Computed values

NaCl in Fm-3m, in shear on (111) along [11-2], other stresses relaxed
functional: PBEsol
true stress in shear at 1.4% strain: 0.24 GPa
true stress in shear at 3.5% strain: 0.61 GPa
true stress in shear at 7% strain: 1.22 GPa
true stress in shear at 10.5% strain: 1.82 GPa
true stress in shear at 14% strain: 2.39 GPa
true stress in shear at 17.5% strain: 2.91 GPa

a-In–Ga–Zn–O with cation ratio In:Ga:Zn = 3:1:1, O atom (bonded to 3 In and 1 Ga; 3.95 Å from the defect) at an O vacancy holding two H (charge 0; as two H on metals; the missing O was bonded to 2 In and 1 Ga; nearest metals In at 1.8 Å, Ga at 2.0 Å, In at 2.9 Å, Zn at 3.1 Å and In at 3.3 Å)
functional: LAK on r²SCAN geometries
remark: such values missed their lab check; a learned potential made the glass; includes a lasting rearrangement of the glass
¹⁷O quadrupolar coupling constant C_Q: -2.22 MHz

initially bare anatase TiO2(001), after adsorbing 1.6 HF per nm², reaction HF(g) → HF(surface, split or whole), 1.28 nm² cell
functional: HSE06//r²SCAN+rVV10
remark: not checked against measurements; a rebuilt layer, which a real surface needn't reach; the starting surface has a lower form
average ΔE of reaction over the coverage range from 0.8 per nm² to the present coverage: -2.43 eV

amorphous InGaZnO4 with 6.9 OH per nm², reaction OH* + aniline → NHPh* + H2O (surface group's replacement), 1.16 nm² cell
functional: transition-state theory on rev-vdW-DF2//r²SCAN+rVV10
remark: not checked against measurements; a higher saddle may lie on the way; one patch of a glass that a learned potential made; the barrier may be largely the molecule's release from another site; the products lie above the transition state
log10 of the pseudo-first-order rate constant (s⁻¹) for reaction of a free site with the gas at 1 Torr and 200 °C: 4.2
log10 of the pseudo-first-order rate constant (s⁻¹) for reaction of a free site with the gas at 1 Torr and 300 °C: 3.5
log10 of the pseudo-first-order rate constant (s⁻¹) for reaction of a free site with the gas at 1 Torr and 400 °C: 3.0
log10 surface reaction rate constant (s⁻¹, from the adsorbed state, 100 °C): 5.6
log10 surface reaction rate constant (s⁻¹, from the adsorbed state, 200 °C): 7.2
log10 surface reaction rate constant (s⁻¹, from the adsorbed state, 300 °C): 8.2

the sublimation 1/2 Zn2(C6H19N4Si)2(hmds)2(s) → ZnC12H37N5Si3(g) (C6H19N4Si has SMILES CN(C)[Si]([NH-])(N(C)C)N(C)C), molecular crystal, space group P21/c, 2 formula units per primitive cell
functional: r²SCAN-D4//rev-vdW-DF2
remark: the same calculation in rev-vdW-DF2 missed its lab check on differences between like compounds
static energy of sublimation ΔE$_{sub}$, phonons and molecular vibrations excluded: 155.9 kJ mol⁻¹
enthalpy of sublimation at 298 K, estimated as the static sublimation energy minus 2RT: 151.0 kJ mol⁻¹

zinc-blende SZn in F$\bar{4}$3m, P$_{\mathrm{S}}$, using elemental reference phases for the atomic chemical potentials
functional: HSE06
remark: not checked against measurements
defect formation energy with E$_{F}$ halfway between the VBM and CBM: 2.12 eV
stable charge state q at midgap E$_{F}$: -1 e
formation energy (charge 0, Fermi level at VBM): 2.83 eV
formation energy (charge -1, Fermi level at VBM): 3.81 eV

β-Ga$_{2}$O$_{3}$ in C2/m, Al$_{\mathrm{Ga}}$–Be$_{\mathrm{Ga}}$ pair, charge +1, spin 1, on the Ga site with 4 O at a mean 1.84 Å and the Ga site with 6 O at a mean 2.00 Å, about C1 symmetry, nucleus: Ga with 6 O at 1.91 to 2.18 Å, 2.18 Å from the atom with the most spin
functional: r²SCAN on HSE06 geometries
⁶⁹Ga nuclear quadrupole coupling eQV_zz/h: 25.6 MHz
net unpaired spin inside the atomic Voronoi polyhedron: -0.006 electrons

aqueous [WOF$_{3}$(OH)(H$_{2}$O)]/[WOF$_{3}$(H$_{2}$O)$_{2}$] couple, [WOF$_{3}$(OH)(H$_{2}$O)] + H⁺ + e⁻ ⇌ [WOF$_{3}$(H$_{2}$O)$_{2}$]
functional: PBE0-D3(BJ)/SMD//B3LYP-D4 with 12 explicit outer waters
remark: the method's mean absolute error on like measurements is 0.19 V
standard reduction potential vs. SHE: -0.44 V

ZrO$_{2}$ + 6.25 at.% Ge + 6.25 at.% Ce (cation basis), orthorhombic Pbca, antipolar, stress-free, Zr$_{28}$Ge$_{2}$Ce$_{2}$O$_{64}$ SQS supercell, one configuration
functional: r²SCAN+rVV10
Ge effective coordination number: 5.8
average first-shell bond length of Ge: 1.952 Å
Zr effective coordination number: 6.8
average first-shell bond length of Zr: 2.148 Å
Ce effective coordination number: 6.6
average first-shell bond length of Ce: 2.264 Å

near-interface O interstitial at Al$_{2}$O$_{3}$ on Al$_{0.25}$Ga$_{0.75}$N(0001), 0.5 Å into the Al0.25Ga0.75N from interface 1, the Ga face, (0001), of Al0.25Ga0.75N against Al2O3, bonded to 1 Al + 3 Ga at charge +2, bonded to 1 Al + 2 Ga at charge -2
functional: HSE06
remark: one site in one model; shallow levels aren't counted; includes a wider rearrangement of the stack; the defect moves or rebonds away from this site; its depth differs with its charge
stable charge state at the VBM of Al$_{0.25}$Ga$_{0.75}$N: 2 e
stable charge q at the Al$_{0.25}$Ga$_{0.75}$N conduction-band edge Fermi level position: -2 e

hydroxylated α-cristobalite SiO$_{2}$(101) (single silanols, 4.9 OH/nm²), C atom (in C10H10O3Y; bonded to H, 2 C and Y; C-C 1.40 Å, C-Y 2.64 Å) of the adsorbed product of the step O-Y(C5H5)2* + O3 → O-Y(C5H5)(C5H5O3)* (earlier: YCp3 binds at O-H and loses Cp as CpH), at a coverage of 0.61/nm²
functional: r²SCAN ΔSCF on r²SCAN+rVV10 geometries
remark: not checked against measurements; the product may have lower forms
core-level C 1s binding-energy shift (relative to C bonded to H, 2 C and Y in gaseous YCp3): 0.64 eV
initial-state part of the C 1s shift (relative to C bonded to H, 2 C and Y in gaseous YCp3): 1.07 eV
final-state (screening) part of the C 1s shift (relative to C bonded to H, 2 C and Y in gaseous YCp3): -0.43 eV

Ti(OiPr)4 adsorbed on chlorinated monoclinic HfO2(-111), with 2.3 terminal Cl and 6.9 bridging Cl per nm², 0.57 intact molecules per nm²
functional: RPBE-D3//r²SCAN+rVV10
remark: not checked against measurements
adsorption energy (negative if bound): -0.91 eV

ZrB2 in P6/mmm, C migration by the interstitial mechanism, on the way C takes a site of B and pushes that atom out, in the fastest direction, within the (001) plane
functional: RPBE + harmonic transition-state theory on rescaled r²SCAN geometries and vibrations
remark: not checked against measurements; most of the impurity would be trapped at vacancies, so a measured diffusivity would be lower
log₁₀ D (D in m²/s) at 100 °C: -22.3
log₁₀ D (D in m²/s) at 400 °C: -15.1
log₁₀ D (D in m²/s) at 800 °C: -11.7
apparent activation energy of the diffusion coefficient at 400 °C: 1.21 eV
log10 of the diffusion pre-exponential factor D$_{0}$ (m²/s) at 400 °C: -6.0

rhombohedral perovskite AlLaO$_{3}$, Fe$_{\mathrm{Al}}$, most favourable atomic arrangement for each defect charge
functional: r2SCAN
remark: rough, as the host's stress is far from linear; the spin is unsure; not checked against measurements
ΔV$_{rel}$ (q = +1, E$_{F}$ = E$_{V}$): 0.1 Å³
V$_{rel}$ (q = +1, E$_{F}$ = CBM): -0.9 Å³

indium- and gadolinium-codoped wurtzite AlN, with 4.17% and 4.17% of cation sites occupied, respectively, no applied stress, one quasirandom Al$_{44}$In$_{2}$Gd$_{2}$N$_{48}$ supercell, single-domain homogeneous reversal by way of the h-BN-type structure
functional: r²SCAN+rVV10
remark: this method missed its lab check; real films switch at far lower fields
homogeneous-switching coercive field from the path's steepest slope, forward: 31.9 MV/cm
intrinsic coercive field from the maximum slope of the switching path, backward: 31.4 MV/cm

gas-phase reaction RhHCl$_{2}$ + H$_{2}$ → RhH$_{2}$Cl + HCl
functional: ωB97M-V on a saddle from the learned potential OrbMol-v2
remark: not checked against measurements; DFT didn't confirm this saddle
triplet transition-state electronic energy versus separated reactants: 65.4 kJ mol⁻¹